amorphous TiSi2O6 network, one N2 molecule
functional: transition-state theory on rev-vdW-DF2 on r²SCAN+rVV10 geometries
remark: not checked against measurements; a learned potential made the glass; uncertain by an order of magnitude or more; a real film may be far more permeable
log10 of the permeability in mol/(m s Pa) (dilute gas, 25 °C, median over 5 cells): -36.5
log10 of the permeability in mol/(m s Pa) (dilute gas, 200 °C, median over 5 cells): -28.6
log10 of the permeability in mol/(m s Pa) (dilute gas, 400 °C, median over 5 cells): -24.6
log10 of the permeability in mol/(m s Pa) (dilute gas, 900 °C, median over 5 cells): -20.4

amorphous Y2Si2O7 network, one He atom, at one cell's bottleneck, in a ring of 2 Y, 2 Si and 4 O atoms, centred 1.42 Å from the nearest atom of the undisturbed glass, closest contact He to O 2.04 Å
functional: transition-state theory on r²SCAN+rVV10
remark: not checked against measurements; a learned potential made the glass; bonds of the glass change; uncertain by an order of magnitude or more; a real film may be far more permeable
log10 of the permeability in mol/(m s Pa) (that cell's, dilute gas, 25 °C): -37.3
log10 of the permeability in mol/(m s Pa) (that cell's, dilute gas, 200 °C): -28.5
log10 of the permeability in mol/(m s Pa) (that cell's, dilute gas, 400 °C): -24.0
log10 of the permeability in mol/(m s Pa) (that cell's, dilute gas, 900 °C): -19.5

amorphous As2Se3 network, one triplet O2 molecule, at one cell's bottleneck, centred 1.57 Å from the nearest atom of the undisturbed glass, closest contact O to As 2.91 Å
functional: transition-state theory on r²SCAN+rVV10
remark: not checked against measurements; a learned potential made the glass; the search can miss sites where the gas takes an electron or reacts; one of the path's saddles is unconfirmed, so the barrier may be too low; uncertain by an order of magnitude or more; a real film may be far more permeable
log10 of the permeability in mol/(m s Pa) (that cell's, dilute gas, 25 °C): -25.3
log10 of the permeability in mol/(m s Pa) (that cell's, dilute gas, 200 °C): -21.4
log10 of the permeability in mol/(m s Pa) (that cell's, dilute gas, 400 °C): -19.4

densified SiO2 glass, one NO molecule, at one cell's bottleneck, in a ring of 10 Si and 10 O atoms, centred 2.04 Å from the nearest atom of the undisturbed glass, closest contact N to O 2.23 Å
functional: transition-state theory on r²SCAN+rVV10
remark: not checked against measurements; the glass is a bond-switching model; the search can miss sites where the gas takes an electron or reacts; uncertain by an order of magnitude or more; a real film may be far more permeable
log10 of the permeability in mol/(m s Pa) (that cell's, dilute gas, 25 °C): -41.7
log10 of the permeability in mol/(m s Pa) (that cell's, dilute gas, 200 °C): -32.1
log10 of the permeability in mol/(m s Pa) (that cell's, dilute gas, 400 °C): -27.2
log10 of the permeability in mol/(m s Pa) (that cell's, dilute gas, 900 °C): -22.1